Sc4IrCo2 [R-3m, #166], (10-11) slab, 11.2 Å thick film / PBEsol / γ_surf 1.7 J/m^2
Ca2PtAu [P21/m], (010) surface, 8.8 Å film / PET-MAD-S 1.6 (machine-learned potential) / γ_surf 0.9 J/m^2